Computed values

Ti₇Cr₆ [R3̄m, #166] by PET-OMat-S (machine-learned potential) -> bulk modulus K 147 GPa
Sc3TiN4 [Pm-3m] by DFT-r2SCAN -> lattice constant a 4.434 angstrom